fcc Cu(111) with an ordered adlayer of one H atom per primitive surface cell (primitive surface cell) was studied in r²SCAN (remark: the layer's order was imposed), where its average Cu–H bond length between deposited atoms and the substrate equals 1.68 Å.
An O atom (bonded to 2 In and 2 Zn; 3.66 Å from the defect) at an O vacancy (charge 0; the missing O was bonded to 2 In and 2 Zn; nearest metals Zn at 2.1 Å, In at 2.3 Å, Zn at 2.3 Å, In at 2.5 Å and Zn at 2.9 Å) in a-InGaZnO (In:Ga:Zn = 5:1:6) was studied in HSE06 on r2SCAN geometries (remark: such values missed their lab check; a learned potential made the glass; it may ionize in a larger cell), where its ¹⁷O C_Q equals 2.00 MHz.
Within DD-RSH-CAM, Ni on Al's site in YAG (Y3Al5O12) [Ia-3d] (on the 16a site with 6 O neighbours at a mean 1.92 Å) (remark: this method missed its lab check on levels) is found to have a zero-phonon line energy E_ZPL for capture of an electron by the defect with charge 0 of 5.15 eV, an E_rel (e⁻ capture at q = 0) of 1.21 eV, an average phonon energy for electron capture in charge state 0 of 80 meV, a HR factor S, lower limit (e⁻ capture, charge state 0) of 15.1, a classical CC-diagram barrier to nonradiative electron trapping by a defect of charge 0 of 3.22 eV and a luminescence band maximum for radiative capture of an electron by the defect with charge 0 of 3.94 eV.
Within rev-vdW-DF2, the reaction TaCp(CO)3* → TaCp(CO)2* + CO* on Al-terminated Al3Ta(110) is found to have a r(Ta···C) of the scissile bond in the transition structure of 2.27 Å, a ν‡ (magnitude of the imaginary frequency, fixed slab) of 118 cm^-1, a net QTAIM charge on the adsorbate in the transition state of -1.81 e and a ΔZPE‡ (forward) of -0.03 eV.
O-site Se (Se_O) in monoclinic IGZO (InGaZnO₄) [P2/m] (with its cations ordered, in its lowest form at each charge) was studied in DD-r2SCAN (remark: not checked against measurements), where its minimum principal component of the elastic dipole tensor for q = 0 (positive = expansive) equals 16.4 eV, its second-largest principal component of the elastic dipole tensor for charge state 0 (positive if the defect expands the lattice) equals 17.2 eV and its maximum eigenvalue of the elastic dipole tensor Pij for q = 0 (positive = expansive) equals 26.2 eV.
The reaction MoCl5 → MoCl4* + Cl* at a full inhibitor layer of (dimethylamino)trimethylsilane (bound by SiMe3(NMe2) + H* → SiC3H9* + C2H7N; 3.9 per nm²), less one molecule per cell, on amorphous Ta₂O₅ surface with an OH density of 4.7 nm⁻² (1.27 nm² cell) was studied in optB88-vdW//r2SCAN+rVV10 (remark: not checked against measurements; a product has no bond to the surface, and might desorb; one patch of a glass that a learned potential made; the slab has a lower form), where its reaction energy with the products still adsorbed, referenced to the separated reactants equals -1.23 eV.
Within rev-vdW-DF2, the reaction CH* + O* → OH* + C* on Ir(211) (remark: this method missed its lab check) is found to have a ΔE‡ from the separately adsorbed reactants of 1.35 eV.
A substitutional Mo atom (Mo_Al) in cubic aluminum (Al) [Fm-3m] was studied in PBEsol + defect scattering theory, where its Δρ0/c in the dilute limit equals 7.57 μΩ cm per at.%.
gas-phase ligand exchange between MoO₂Br₂ and SiH₂Cl₂ to form MoH(O)₂Br and SiHBrCl₂ was studied in ωB97M-V//ωB97X-D3(BJ) (remark: not checked against measurements), where its enthalpy change of the reaction at 298 K equals 37.7 kJ/mol, its reaction Gibbs free energy (T = 100 °C, p = 1 bar) equals 32.0 kJ/mol, its reaction Gibbs free energy (T = 200 °C, p = 1 bar) equals 30.2 kJ/mol, its reaction Gibbs free energy (T = 300 °C, p = 1 bar) equals 28.3 kJ/mol and its reaction Gibbs free energy (T = 400 °C, p = 1 bar) equals 26.4 kJ/mol.
CH₂NH adsorbed on the Al/Sc-terminated Al₃Sc(111) surface was studied in rev-vdW-DF2 (remark: this method missed its lab check on binding energies), where its ΔG of adsorption at 200 °C and a pressure of 10 Pa, harmonic adsorbate model equals -0.80 eV, its ΔG of adsorption at 300 °C and a pressure of 10 Pa, harmonic adsorbate model equals -0.53 eV and its ΔG of adsorption at 400 °C and a pressure of 10 Pa, harmonic adsorbate model equals -0.27 eV.
Within HSE06 on r2SCAN geometries, an interstitial Cu atom in hydrogenated amorphous carbon (a-C:H) containing 36 at.% H (charge -1, Fermi level at mid-gap, mean over cells' lowest sites) (remark: not checked against measurements; the glass is a bond-switching model; the glass settled further in some cells) is found to have a formation energy with μ_Cu set to the energy of an isolated Cu atom of -0.26 eV.
Within r2SCAN+rVV10//rev-vdW-DF2, the surface reaction CH₃CH₂CH₂C_ads → CH₃CH₂CHC_ads + H_ads on single-crystal Ru(0001) (remark: the same calculation in rev-vdW-DF2 missed its lab check) is found to have an activation energy from the adsorbed reactant of 0.29 eV.